Calculated properties

r2SCAN+D3(BJ) predicts that a sheet of HfVSnS6 (space group Cm) (1 layer) has a ΔHf of -1.04 eV atom⁻¹.
HSE06 gives Ba2GeO2Te2 (space group P21/m) (remark: doubtful: it includes the strain energy of another functional's geometry) a ΔHf of -1.83 eV atom⁻¹.
PBEsol gives Ag3PS3 (space group R3c) a ΔHf of -0.10 eV atom⁻¹.
r2SCAN gives Sc4OsCl4 (space group C2/c) a ΔHf of -1.71 eV atom⁻¹.